DFT results

## Sc2Si4O11 [P-1], +1.6% uniaxial strain along [100]
r²SCAN+D3(BJ) results
E(ε) − E(0): 1.429 meV/atom
σ_uniaxial (tensile > 0): 2.178 GPa

## intermetallic LaAu₂CdGa₂ [P-3m1], +3% [0001] uniaxial strain
SCAN results
DOS near E_F (about ±0.2 eV): 0.463 states/eV per atom